Relaxed structures from a DFT study of the reaction O-H* + AlEt3 → O-AlEt2* + C2H6 (first ligand exchange) on hydroxylated monoclinic ZrO2(-111), with 4.5 bridging OH per nm²

They can include metastable forms, forms that only their symmetry keeps from distorting, and reference structures, such as a clean host or a free molecule. Many lattices were held, and may come from another functional. Learned potentials proposed many of the starting structures, and made any amorphous part.

A slab (1 Al, 6 C, 27 H, 78 O and 36 Zr atoms), relaxed in r2SCAN+rVV10 with the first 45 atoms held:
148
Lattice="11.9703 0 0 -4.9808 11.1149 0 0 0 27.5" pbc="T T F"
H 0.136 2.003 6.001
H 6.455 5.707 6.001
H 0.808 9.414 6
H 7.439 2.71 6.131
H 1.79 6.416 6.131
H -3.862 10.115 6.135
O -0.314 2.757 6.399
O 6.005 6.461 6.4
O 0.357 10.167 6.4
O 7.946 3.331 6.665
O 2.297 7.037 6.664
O -3.355 10.739 6.665
O 10.665 0.424 7.316
O 5.014 4.129 7.315
O -0.636 7.834 7.316
O 4.15 0.677 7.63
O 8.146 0.699 7.563
Zr 9.684 2.355 7.648
O -1.501 4.382 7.631
O 2.496 4.404 7.561
Zr 4.033 6.059 7.648
O -3.154 8.109 7.562
O 4.819 8.087 7.63
Zr -1.617 9.764 7.648
Zr 3.741 2.632 8.046
Zr -1.91 6.337 8.046
Zr 4.411 10.042 8.046
Zr 6.226 0.108 8.101
Zr 0.575 3.813 8.1
Zr 6.894 7.518 8.101
O 1.75 2.014 8.175
O 8.07 5.719 8.178
O 2.42 9.424 8.178
Zr 0.501 0.4 8.405
Zr 6.821 4.106 8.405
Zr 1.17 7.811 8.405
O 5.89 2.14 8.743
O 0.24 5.845 8.743
O 6.559 9.55 8.743
O -0.659 2.231 9.026
O 5.661 5.936 9.027
O 0.01 9.641 9.027
O 8.57 3.07 9.241
O 2.919 6.775 9.241
O -2.731 10.48 9.24
O 3.79 3.002 9.995
O -1.846 6.726 9.992
O 4.467 10.422 9.984
O 6.676 0.199 10.312
O 1.034 3.896 10.329
O 7.357 7.6 10.312
O 0.249 0.318 10.545
O 6.561 4.019 10.547
O 0.91 7.722 10.546
Zr 5.555 2.033 10.849
Zr 6.232 9.437 10.837
Zr -0.095 5.741 10.87
O 4.241 0.462 11.036
O -1.405 4.174 11.021
O 4.92 7.874 11.029
Zr -0.282 2.341 11.171
Zr 6.041 6.043 11.171
Zr 0.398 9.743 11.153
Zr 8.615 3.558 11.262
Zr 2.971 7.25 11.259
Zr -2.683 10.964 11.278
O 9.736 1.737 11.404
O 4.088 5.422 11.408
O -1.552 9.146 11.448
Zr 8.426 0.169 11.575
Zr 2.771 3.855 11.602
Zr -2.86 7.56 11.587
O 1.773 1.861 11.913
O 8.102 5.585 11.886
O 2.463 9.282 11.859
O 7.298 1.994 12.111
O 1.656 5.692 12.117
O -4.008 9.396 12.097
O 5.239 10.351 12.422
O 4.54 2.885 12.458
O -1.111 6.604 12.472
O -0.233 2.81 13.201
O 6.083 6.488 13.194
O 0.485 10.274 13.173
O 8.983 3.653 13.393
O 3.347 7.36 13.394
O -2.384 11.057 13.473
O 8.108 0.044 13.673
O 2.433 3.741 13.711
O -3.183 7.467 13.7
Zr 7.828 5.477 14.027
Zr 2.233 9.172 14.006
Zr 1.504 1.781 14.065
O 0.913 7.604 14.195
Zr 7.789 2.088 14.334
O 6.585 3.875 14.291
Zr 2.081 5.784 14.338
Zr -3.59 9.445 14.312
Zr 4.589 3.261 14.403
Zr 5.245 10.66 14.372
O 0.283 0.152 14.522
Zr -1.069 7.016 14.453
O 6.398 8.848 14.667
Zr -0.564 10.986 14.741
O 9.831 1.515 14.811
Zr -1.354 3.575 14.785
O 0.148 5.216 14.79
O 4.175 5.211 14.806
Zr 4.958 7.24 14.782
O 5.863 1.497 14.859
O -1.529 9.087 14.881
O 3.329 1.706 15.103
O -2.347 5.476 15.094
O 3.973 9.186 15.149
O 1.135 9.939 15.701
O 0.362 2.637 15.772
O 6.723 6.305 15.759
O 8.681 3.159 16.036
O 2.95 6.848 16.015
H 7.273 6.899 16.287
H 0.138 1.916 16.373
H 8.233 3.91 16.445
H 2.484 7.575 16.446
H 1.599 10.415 16.397
H -0.07 7.898 16.493
O -3.506 9.259 16.465
H -1.454 6.788 16.857
H 7.637 9.345 16.949
H 4.593 0.43 16.957
C -0.823 7.611 17.247
H 2.233 1.311 17.428
Al -2.001 9.208 17.568
C -1.086 11.023 17.637
C 2.948 0.985 18.188
H 0.543 6.173 18.218
H -0.374 10.737 18.435
H 3.476 1.884 18.527
C -0.064 7.055 18.459
H 7.394 7.649 18.552
H 0.613 7.81 18.874
H 2.378 0.604 19.039
H 8.844 6.752 18.973
H -0.748 6.772 19.264
C 8.224 7.606 19.273
C -2.945 8.918 19.304
H -3.624 9.738 19.582
H -2.218 8.871 20.127
H 7.769 7.344 20.236

A slab (1 Al, 6 C, 27 H, 78 O and 36 Zr atoms), relaxed in r2SCAN+rVV10 with the first 45 atoms held:
148
Lattice="11.9703 0 0 -4.9808 11.1149 0 0 0 27.5" pbc="T T F"
H 0.136 2.003 6.001
H 6.455 5.707 6.001
H 0.808 9.414 6
H 7.439 2.71 6.131
H 1.79 6.416 6.131
H -3.862 10.115 6.135
O -0.314 2.757 6.399
O 6.005 6.461 6.4
O 0.357 10.167 6.4
O 7.946 3.331 6.665
O 2.297 7.037 6.664
O -3.355 10.739 6.665
O 10.665 0.424 7.316
O 5.014 4.129 7.315
O -0.636 7.834 7.316
O 4.15 0.677 7.63
O 8.146 0.699 7.563
Zr 9.684 2.355 7.648
O -1.501 4.382 7.631
O 2.496 4.404 7.561
Zr 4.033 6.059 7.648
O -3.154 8.109 7.562
O 4.819 8.087 7.63
Zr -1.617 9.764 7.648
Zr 3.741 2.632 8.046
Zr -1.91 6.337 8.046
Zr 4.411 10.042 8.046
Zr 6.226 0.108 8.101
Zr 0.575 3.813 8.1
Zr 6.894 7.518 8.101
O 1.75 2.014 8.175
O 8.07 5.719 8.178
O 2.42 9.424 8.178
Zr 0.501 0.4 8.405
Zr 6.821 4.106 8.405
Zr 1.17 7.811 8.405
O 5.89 2.14 8.743
O 0.24 5.845 8.743
O 6.559 9.55 8.743
O -0.659 2.231 9.026
O 5.661 5.936 9.027
O 0.01 9.641 9.027
O 8.57 3.07 9.241
O 2.919 6.775 9.241
O -2.731 10.48 9.24
O 3.788 2.989 10
O -1.846 6.725 9.991
O 4.459 10.429 9.977
O 6.672 0.201 10.312
O 1.04 3.885 10.333
O 7.348 7.585 10.304
O 0.248 0.326 10.542
O 6.565 4.022 10.547
O 0.912 7.719 10.546
Zr 5.553 2.031 10.847
Zr 6.231 9.438 10.835
Zr -0.086 5.734 10.853
O -1.399 4.174 11.021
O 4.919 7.873 11.042
O 4.246 0.458 11.075
Zr -0.28 2.332 11.178
Zr 6.042 6.039 11.17
Zr 0.4 9.742 11.155
Zr 8.619 3.568 11.259
Zr 2.972 7.248 11.257
Zr -2.689 10.939 11.294
O 9.733 1.748 11.406
O 4.079 5.418 11.398
O -1.541 9.136 11.447
Zr 8.424 0.176 11.568
Zr 2.772 3.852 11.608
Zr -2.876 7.576 11.584
O 1.786 1.831 11.94
O 8.111 5.594 11.894
O 2.459 9.283 11.864
O -4.007 9.394 12.038
O 7.298 2.005 12.114
O 1.654 5.691 12.124
O 5.219 10.375 12.398
O 4.558 2.903 12.458
O -1.094 6.601 12.452
O -0.225 2.809 13.203
O 6.074 6.44 13.193
O 0.471 10.226 13.192
O 8.981 3.667 13.398
O 3.339 7.356 13.394
O -2.371 10.986 13.557
O 8.094 0.048 13.671
O 2.434 3.735 13.712
O -3.144 7.493 13.701
Zr 7.825 5.499 14.037
Zr 2.222 9.169 14.012
Zr 1.504 1.756 14.076
Zr 7.808 2.106 14.327
Zr 2.107 5.774 14.342
O 0.939 7.578 14.275
Zr 5.212 10.663 14.349
Zr 4.594 3.271 14.398
O 6.602 3.888 14.362
Zr -1.04 6.953 14.398
Zr -3.685 9.428 14.442
O 0.236 0.165 14.485
O 6.324 8.836 14.493
O 5.861 1.497 14.837
O 9.823 1.526 14.783
Zr -1.35 3.564 14.792
O 0.158 5.197 14.798
O 4.181 5.207 14.795
Zr 4.948 7.247 14.781
Zr -0.529 11.033 14.755
O 3.334 1.732 15.11
O -2.331 5.478 15.107
O -1.368 8.989 15.052
O 3.952 9.193 15.163
O 6.747 6.41 15.74
O 1.169 9.984 15.722
O 0.352 2.609 15.784
O 8.713 3.147 16.049
O 3.016 6.832 16.025
H 7.267 7.078 16.217
H 0.103 1.866 16.347
H 2.572 7.577 16.448
O -3.571 9.23 16.388
H 1.685 10.484 16.362
H 8.279 3.898 16.475
Al -1.869 9.141 16.799
H 4.513 0.571 17.02
H -1.343 6.657 17.207
H 2.116 1.141 17.384
H 0.891 8.009 17.465
C -1.142 10.928 17.455
C -1.22 7.574 17.811
H 6.945 4.964 17.882
C 2.686 0.578 18.127
H -0.485 10.491 18.227
C 0.238 7.68 18.28
H 8.626 5.225 18.38
H 7.403 7.422 18.414
H -2.998 11.016 18.624
C 7.585 5.268 18.716
H 0.637 6.734 18.662
H -1.878 7.384 18.671
H 3.04 1.294 18.876
H 0.345 8.423 19.077
C 7.217 6.67 19.187
H 7.468 4.533 19.517
H 6.16 6.73 19.46
H 7.802 6.961 20.064

A slab (1 Al, 6 C, 27 H, 78 O and 36 Zr atoms), relaxed in r2SCAN+rVV10 with the first 45 atoms held:
148
Lattice="11.9703 0 0 -4.9808 11.1149 0 0 0 27.5" pbc="T T F"
H 0.136 2.003 6.001
H 6.455 5.707 6.001
H 0.808 9.414 6
H 7.439 2.711 6.131
H 1.79 6.416 6.131
H -3.862 10.115 6.135
O -0.314 2.757 6.399
O 6.005 6.461 6.4
O 0.357 10.167 6.4
O 7.946 3.331 6.665
O 2.297 7.037 6.664
O -3.355 10.739 6.665
O 10.665 0.424 7.316
O 5.014 4.129 7.315
O -0.636 7.834 7.316
O 4.149 0.677 7.63
O 8.146 0.699 7.563
Zr 9.684 2.355 7.648
O -1.501 4.382 7.631
O 2.496 4.404 7.561
Zr 4.033 6.059 7.648
O -3.155 8.109 7.562
O 4.819 8.087 7.63
Zr -1.617 9.764 7.647
Zr 3.741 2.632 8.046
Zr -1.91 6.337 8.046
Zr 4.411 10.042 8.046
Zr 6.226 0.108 8.101
Zr 0.575 3.813 8.1
Zr 6.894 7.518 8.101
O 1.751 2.014 8.175
O 8.07 5.719 8.178
O 2.42 9.424 8.178
Zr 0.501 0.4 8.405
Zr 6.821 4.106 8.405
Zr 1.17 7.811 8.405
O 5.89 2.14 8.743
O 0.24 5.845 8.743
O 6.559 9.55 8.743
O -0.659 2.231 9.026
O 5.661 5.936 9.027
O 0.01 9.641 9.027
O 8.57 3.07 9.241
O 2.919 6.775 9.241
O -2.731 10.48 9.241
O 3.795 3.011 9.984
O -1.858 6.707 9.995
O 4.473 10.432 9.992
O 6.685 0.188 10.312
O 1.025 3.903 10.311
O 7.354 7.601 10.329
O 0.239 0.312 10.546
O 6.568 4.023 10.545
O 0.911 7.724 10.547
Zr 5.558 2.026 10.837
Zr -0.093 5.737 10.849
Zr 6.224 9.448 10.87
O 4.249 0.464 11.029
O -1.411 4.167 11.036
O 4.916 7.879 11.021
Zr -0.278 2.334 11.152
Zr 6.041 6.046 11.171
Zr 0.39 9.747 11.171
Zr 8.614 3.553 11.279
Zr 2.967 7.263 11.262
Zr -2.681 10.955 11.259
O 9.746 1.735 11.448
O 4.087 5.44 11.405
O -1.562 9.128 11.408
Zr 8.437 0.149 11.588
Zr 2.773 3.873 11.576
Zr -2.877 7.56 11.601
O 1.79 1.873 11.858
O 8.093 5.566 11.912
O 2.451 9.289 11.888
O 7.29 1.985 12.097
O 1.649 5.698 12.111
O -3.995 9.397 12.116
O 4.566 2.937 12.422
O -1.108 6.589 12.459
O 5.207 10.31 12.471
O -0.188 2.863 13.172
O 6.087 6.516 13.201
O 0.431 10.193 13.196
O 3.332 7.357 13.393
O -2.306 11.064 13.393
O 8.916 3.646 13.473
O 8.116 0.057 13.703
O 2.455 3.747 13.673
O -3.218 7.445 13.709
Zr 1.559 1.76 14.004
Zr 2.173 9.181 14.029
Zr 7.823 5.485 14.064
O 0.24 0.193 14.191
Zr 7.707 2.034 14.314
Zr 2.139 5.792 14.333
O 0.933 7.578 14.289
Zr -3.574 9.487 14.335
Zr 4.574 3.248 14.371
Zr -1.063 6.963 14.404
O 6.598 3.858 14.509
Zr 5.248 10.721 14.453
O 5.729 1.437 14.675
Zr -1.236 3.575 14.739
O 4.18 5.219 14.807
Zr 4.964 7.278 14.784
O -1.479 8.914 14.805
O 6.465 8.92 14.787
Zr -0.697 10.941 14.784
O 9.771 1.676 14.882
O 0.211 5.2 14.857
O 3.301 1.773 15.146
O -2.324 5.409 15.105
O 3.97 9.179 15.093
O 0.465 2.527 15.7
O 6.682 6.341 15.772
O 1.068 10.004 15.761
O 3.029 6.862 16.036
O -2.706 10.552 16.012
H 1.609 10.59 16.306
H 1.81 0.167 16.441
H 0.929 3.005 16.394
H 6.462 5.623 16.377
H 2.579 7.611 16.447
H 11.226 0.487 16.503
O 7.806 1.9 16.469
H 4.839 10.513 16.841
H -1.041 4.142 16.947
H 6.98 1.981 16.957
C 10.463 0.204 17.247
H 8.54 4.985 17.477
Al 9.308 1.816 17.573
C 10.243 3.623 17.641
C 9.309 4.705 18.204
H 6.821 9.853 18.213
H -1 3.338 18.426
H 6.639 0.38 18.54
H -2.134 5.627 18.474
C 6.212 10.731 18.461
H -0.108 0.358 18.911
H 3.068 10.501 18.876
H 8.798 4.348 19.102
C 7.484 0.257 19.234
H 5.508 10.433 19.243
C 8.356 1.522 19.304
H 7.728 2.365 19.624
H 9.088 1.399 20.116
H 2.059 11.086 20.195

A slab (1 Al, 6 C, 27 H, 78 O and 36 Zr atoms), relaxed in r2SCAN+rVV10 with the first 45 atoms held:
148
Lattice="11.9703 0 0 -4.9808 11.1149 0 0 0 27.5" pbc="T T F"
H 0.136 2.003 6.001
H 6.455 5.707 6.001
H 0.808 9.414 6
H 7.439 2.711 6.131
H 1.79 6.416 6.131
H -3.862 10.115 6.135
O -0.314 2.757 6.399
O 6.005 6.461 6.4
O 0.357 10.167 6.4
O 7.946 3.331 6.665
O 2.297 7.037 6.664
O -3.355 10.739 6.665
O 10.665 0.424 7.316
O 5.014 4.129 7.315
O -0.636 7.834 7.316
O 4.149 0.677 7.63
O 8.146 0.699 7.563
Zr 9.684 2.355 7.648
O -1.501 4.382 7.631
O 2.496 4.404 7.561
Zr 4.033 6.059 7.648
O -3.155 8.109 7.562
O 4.819 8.087 7.63
Zr -1.617 9.764 7.647
Zr 3.741 2.632 8.046
Zr -1.91 6.337 8.046
Zr 4.411 10.042 8.046
Zr 6.226 0.108 8.101
Zr 0.575 3.813 8.1
Zr 6.894 7.518 8.101
O 1.751 2.014 8.175
O 8.07 5.719 8.178
O 2.42 9.424 8.178
Zr 0.501 0.4 8.405
Zr 6.821 4.106 8.405
Zr 1.17 7.811 8.405
O 5.89 2.14 8.743
O 0.24 5.845 8.743
O 6.559 9.55 8.743
O -0.659 2.231 9.026
O 5.661 5.936 9.027
O 0.01 9.641 9.027
O 8.57 3.07 9.241
O 2.919 6.775 9.241
O -2.731 10.48 9.241
O 3.795 3.009 9.985
O -1.858 6.708 9.996
O 4.473 10.432 9.992
O 6.685 0.189 10.313
O 1.025 3.902 10.31
O 7.354 7.601 10.331
O 0.24 0.312 10.545
O 6.568 4.022 10.545
O 0.91 7.723 10.548
Zr 5.559 2.026 10.839
Zr -0.094 5.736 10.849
Zr 6.222 9.449 10.872
O 4.248 0.465 11.031
O -1.412 4.168 11.032
O 4.916 7.879 11.025
Zr -0.277 2.332 11.143
Zr 6.04 6.045 11.172
Zr 0.39 9.747 11.17
Zr 8.612 3.553 11.28
Zr 2.966 7.262 11.262
Zr -2.68 10.955 11.26
O 9.747 1.736 11.447
O 4.086 5.44 11.402
O -1.563 9.127 11.409
Zr 8.438 0.151 11.589
Zr 2.774 3.872 11.578
Zr -2.878 7.559 11.603
O 1.789 1.872 11.863
O 8.091 5.566 11.914
O 2.451 9.29 11.886
O 7.29 1.984 12.101
O 1.648 5.696 12.111
O -3.996 9.398 12.118
O 4.569 2.944 12.426
O -1.11 6.585 12.461
O 5.209 10.314 12.471
O -0.183 2.876 13.158
O 6.086 6.507 13.204
O 0.428 10.19 13.193
O 3.329 7.353 13.391
O -2.309 11.066 13.395
O 8.91 3.646 13.469
O 8.118 0.056 13.703
O 2.454 3.746 13.677
O -3.219 7.445 13.711
Zr 1.558 1.762 14.009
Zr 2.171 9.179 14.026
Zr 7.821 5.484 14.07
O 0.236 0.202 14.198
Zr 7.707 2.027 14.328
Zr 2.139 5.792 14.333
O 0.932 7.576 14.29
Zr -3.577 9.488 14.335
Zr 4.575 3.248 14.376
Zr -1.064 6.963 14.406
O 6.608 3.849 14.544
Zr 5.245 10.724 14.457
O 5.72 1.433 14.664
Zr -1.233 3.578 14.707
O 4.18 5.219 14.806
Zr 4.962 7.277 14.784
O -1.479 8.914 14.806
O 6.461 8.927 14.78
Zr -0.699 10.939 14.783
O 9.77 1.69 14.886
O 0.211 5.199 14.859
O -2.322 5.405 15.106
O 3.968 9.174 15.085
O 3.298 1.775 15.151
O 0.443 2.541 15.706
O 6.691 6.363 15.765
O 1.07 10.005 15.755
O 3.03 6.861 16.036
O -2.71 10.55 16.012
H 1.626 10.595 16.282
H 1.806 0.161 16.448
H 0.918 3.057 16.365
H 6.527 5.69 16.436
H 2.582 7.612 16.447
H 11.181 0.497 16.534
O 7.76 1.717 16.476
H 4.834 10.444 16.785
H 6.906 1.778 16.917
H -1.341 3.945 17.024
C 10.429 0.124 17.25
H 8.084 4.505 17.285
Al 9.193 1.648 17.686
C 9.956 3.507 17.788
C 8.846 4.527 18.074
H 9.199 5.561 18.144
H 6.839 9.755 18.11
C 6.19 10.583 18.421
H 6.51 0.065 18.517
H -1.329 3.471 18.651
H 2.97 10.208 18.783
H 11.8 0.197 18.943
H 8.338 4.284 19.012
H 5.487 10.189 19.161
C 2.38 11.035 19.199
C 8.196 1.201 19.352
H 7.544 2.014 19.703
H 1.948 10.673 20.139
H 8.919 1.057 20.167

A slab (1 Al, 6 C, 27 H, 78 O and 36 Zr atoms), relaxed in r2SCAN+rVV10 with the first 45 atoms held:
148
Lattice="11.9703 0 0 -4.9808 11.1149 0 0 0 27.5" pbc="T T F"
H 0.136 2.003 6.001
H 6.455 5.707 6.001
H 0.808 9.414 6
H 7.439 2.711 6.131
H 1.79 6.416 6.131
H -3.862 10.115 6.135
O -0.314 2.757 6.399
O 6.005 6.461 6.4
O 0.357 10.167 6.4
O 7.946 3.331 6.665
O 2.297 7.037 6.664
O -3.355 10.739 6.665
O 10.665 0.424 7.316
O 5.014 4.129 7.315
O -0.636 7.834 7.316
O 4.149 0.677 7.63
O 8.146 0.699 7.563
Zr 9.684 2.355 7.648
O -1.501 4.382 7.631
O 2.496 4.404 7.561
Zr 4.033 6.059 7.648
O -3.155 8.109 7.562
O 4.819 8.087 7.63
Zr -1.617 9.764 7.647
Zr 3.741 2.632 8.046
Zr -1.91 6.337 8.046
Zr 4.411 10.042 8.046
Zr 6.226 0.108 8.101
Zr 0.575 3.813 8.1
Zr 6.894 7.518 8.101
O 1.751 2.014 8.175
O 8.07 5.719 8.178
O 2.42 9.424 8.178
Zr 0.501 0.4 8.405
Zr 6.821 4.106 8.405
Zr 1.17 7.811 8.405
O 5.89 2.14 8.743
O 0.24 5.845 8.743
O 6.559 9.55 8.743
O -0.659 2.231 9.026
O 5.661 5.936 9.027
O 0.01 9.641 9.027
O 8.57 3.07 9.241
O 2.919 6.775 9.241
O -2.731 10.48 9.241
O 3.796 3.013 9.992
O -1.846 6.726 9.996
O 4.469 10.43 9.979
O 6.678 0.197 10.309
O 1.033 3.902 10.326
O 7.358 7.6 10.316
O 0.245 0.317 10.547
O 6.563 4.024 10.549
O 0.908 7.721 10.545
Zr 5.556 2.035 10.848
Zr 6.232 9.438 10.837
Zr -0.095 5.741 10.868
O 4.243 0.463 11.018
O -1.408 4.174 11.013
O 4.919 7.87 11.011
Zr 0.395 9.743 11.148
Zr -0.283 2.342 11.176
Zr 6.041 6.047 11.176
Zr 8.616 3.561 11.265
Zr 2.972 7.254 11.26
Zr -2.681 10.967 11.27
O 9.741 1.732 11.42
O 4.092 5.427 11.418
O -1.549 9.143 11.444
Zr 8.422 0.165 11.571
Zr 2.772 3.861 11.595
Zr -2.862 7.562 11.592
O 1.78 1.871 11.891
O 8.101 5.589 11.894
O 2.45 9.282 11.862
O 7.299 1.995 12.106
O 1.655 5.697 12.117
O -3.998 9.396 12.092
O 5.187 10.288 12.414
O 4.536 2.879 12.454
O -1.108 6.602 12.483
O -0.221 2.858 13.195
O 6.094 6.525 13.205
O 0.478 10.282 13.171
O 8.989 3.663 13.393
O 3.349 7.366 13.394
O -2.327 11.068 13.445
O 8.101 0.047 13.676
O 2.442 3.747 13.704
O -3.184 7.48 13.711
Zr 1.525 1.78 14.033
Zr 7.837 5.485 14.038
Zr 2.234 9.175 14.01
O 0.23 0.19 14.178
O 0.913 7.607 14.212
Zr 7.781 2.094 14.326
O 6.583 3.882 14.262
Zr 2.092 5.793 14.332
Zr -3.587 9.486 14.292
Zr 4.591 3.265 14.399
Zr 5.241 10.676 14.351
Zr -1.069 7.023 14.451
Zr -0.575 10.981 14.724
O 5.856 1.498 14.849
O 9.832 1.526 14.784
Zr -1.345 3.563 14.784
O 4.175 5.22 14.804
Zr 4.968 7.251 14.798
O 6.45 8.891 14.758
O 0.178 5.216 14.856
O -1.526 9.061 14.902
O 3.329 1.719 15.119
O -2.325 5.471 15.093
O 3.983 9.176 15.13
O 1.121 9.942 15.707
O 0.377 2.541 15.762
O 6.709 6.282 15.764
O 8.662 3.156 16.026
O 2.961 6.854 16.018
O -3.36 10.373 16.253
H 0.883 3.059 16.398
H 7.206 6.815 16.398
H 2.505 7.591 16.444
H 1.583 10.433 16.394
H -4.047 11.023 16.449
H 8.211 3.894 16.454
H -0.228 7.964 16.687
H -2.819 7.446 16.792
H 4.543 0.072 17.159
H -0.649 6.296 17.205
C -0.759 7.364 17.445
C -2.21 7.817 17.638
H 6.356 9.31 17.6
H 2.733 1.734 17.812
Al -2.59 9.773 17.853
C -1.052 11.043 18.071
H -0.172 7.527 18.355
C 3.453 1.315 18.525
H -2.625 7.281 18.505
H 4.265 2.045 18.628
H 6.912 8.094 18.744
C 6.647 9.155 18.65
H -0.309 10.652 18.783
H -4.48 11.113 19.031
C -4.148 10.063 19.056
H 5.743 9.306 19.253
H 2.943 1.253 19.492
H -3.9 9.876 20.11

A slab (1 Al, 6 C, 27 H, 78 O and 36 Zr atoms), relaxed in r2SCAN+rVV10 with the first 45 atoms held:
148
Lattice="11.9703 0 0 -4.9808 11.1149 0 0 0 27.5" pbc="T T F"
H 0.136 2.003 6.001
H 6.455 5.707 6.001
H 0.808 9.414 6
H 7.439 2.71 6.131
H 1.79 6.416 6.131
H -3.862 10.115 6.135
O -0.314 2.757 6.399
O 6.005 6.461 6.4
O 0.357 10.167 6.4
O 7.946 3.331 6.665
O 2.297 7.037 6.664
O -3.355 10.739 6.665
O 10.665 0.424 7.316
O 5.014 4.129 7.315
O -0.636 7.834 7.316
O 4.15 0.677 7.63
O 8.146 0.699 7.563
Zr 9.684 2.355 7.648
O -1.501 4.382 7.631
O 2.496 4.404 7.561
Zr 4.033 6.059 7.648
O -3.154 8.109 7.562
O 4.819 8.087 7.63
Zr -1.617 9.764 7.648
Zr 3.741 2.632 8.046
Zr -1.91 6.337 8.046
Zr 4.411 10.042 8.046
Zr 6.226 0.108 8.101
Zr 0.575 3.813 8.1
Zr 6.894 7.518 8.101
O 1.75 2.014 8.175
O 8.07 5.719 8.178
O 2.42 9.424 8.178
Zr 0.501 0.4 8.405
Zr 6.821 4.106 8.405
Zr 1.17 7.811 8.405
O 5.89 2.14 8.743
O 0.24 5.845 8.743
O 6.559 9.55 8.743
O -0.659 2.231 9.026
O 5.661 5.936 9.027
O 0.01 9.641 9.027
O 8.57 3.07 9.241
O 2.919 6.775 9.241
O -2.731 10.48 9.24
O 3.791 3.004 9.994
O -1.845 6.727 9.993
O 4.468 10.424 9.983
O 6.676 0.198 10.311
O 1.033 3.896 10.33
O 7.358 7.599 10.313
O 0.249 0.318 10.546
O 6.561 4.02 10.547
O 0.91 7.722 10.546
Zr 5.554 2.033 10.848
Zr 6.232 9.438 10.838
Zr -0.095 5.742 10.87
O 4.241 0.462 11.033
O -1.405 4.173 11.021
O 4.92 7.874 11.023
Zr -0.283 2.34 11.174
Zr 6.041 6.044 11.171
Zr 0.398 9.743 11.154
Zr 8.615 3.559 11.262
Zr 2.972 7.253 11.257
Zr -2.682 10.963 11.278
O 9.737 1.735 11.406
O 4.088 5.424 11.412
O -1.549 9.144 11.45
Zr 8.426 0.168 11.573
Zr 2.77 3.857 11.6
Zr -2.859 7.559 11.589
O 1.773 1.861 11.913
O 8.102 5.587 11.886
O 2.462 9.284 11.857
O 7.298 1.995 12.108
O 1.656 5.695 12.115
O -4.003 9.394 12.094
O 5.226 10.336 12.422
O 4.537 2.883 12.455
O -1.11 6.596 12.476
O -0.238 2.811 13.208
O 6.087 6.497 13.196
O 0.486 10.279 13.174
O 8.98 3.657 13.39
O 3.353 7.367 13.392
O -2.363 11.058 13.474
O 8.104 0.046 13.672
O 2.434 3.749 13.709
O -3.181 7.467 13.706
Zr 7.831 5.476 14.026
Zr 2.235 9.177 14.005
Zr 1.503 1.774 14.062
O 0.913 7.61 14.18
Zr 7.782 2.092 14.325
O 6.58 3.879 14.278
Zr 2.087 5.795 14.327
Zr -3.588 9.448 14.308
O 0.273 0.155 14.427
Zr 4.584 3.267 14.398
Zr 5.245 10.669 14.37
Zr -1.062 7.018 14.458
O 6.405 8.856 14.687
Zr -0.564 10.991 14.74
O 9.827 1.527 14.788
Zr -1.358 3.561 14.796
O 4.172 5.216 14.812
Zr 4.963 7.248 14.783
O 5.853 1.503 14.851
O 0.168 5.233 14.851
O -1.525 9.084 14.881
O 3.317 1.721 15.114
O -2.337 5.463 15.088
O 3.975 9.187 15.147
O 1.135 9.939 15.7
O 0.372 2.616 15.771
O 6.724 6.298 15.76
O 8.662 3.155 16.03
O 2.944 6.855 16.013
H 7.259 6.884 16.312
H 0.875 3.175 16.374
H 8.209 3.901 16.443
H 2.479 7.586 16.438
H 1.589 10.397 16.413
H -0.091 7.912 16.506
O -3.491 9.365 16.462
H -1.515 6.839 16.829
H 4.598 0.463 16.939
H 7.656 9.49 16.945
C -0.859 7.629 17.245
H 2.125 1.191 17.492
Al -1.999 9.253 17.574
C -1.062 11.057 17.638
C 2.954 1.01 18.183
H 0.456 6.135 18.202
H 3.445 1.974 18.363
H -0.335 10.796 18.43
C -0.142 7.02 18.455
H 7.299 7.825 18.523
H 8.7 6.824 18.88
H 0.539 7.747 18.911
H 2.518 0.685 19.131
H -0.851 6.726 19.234
C 8.135 7.7 19.227
C -2.957 8.961 19.3
H -3.584 9.809 19.609
H -2.231 8.839 20.116
H 7.68 7.423 20.185
